| crystal | symmetry | system | functional | remark | ²⁷Al quadrupolar coupling constant [MHz] |
|---|---|---|---|---|---|
| wurtzite AlN | P63mc | Mo on Al's site, charge -1, spin 2, about C1 symmetry, nucleus: Al with 4 N at 1.86 to 1.91 Å, 3.13 Å from the atom with the most spin | DD-PBE0 on HSE06 geometries | the sign means little, as η is near 1 | -3.57 |